Simulation summary

NaP2SbSe6 in C2 was studied in MACE-MPA-0+D3(BJ) (machine-learned potential), where its cell volume per atom equals 25.7 A^3/atom.
Within revTPSS, LaAlPb in I41md is found to have a cell volume per atom of 27.6 A^3/atom.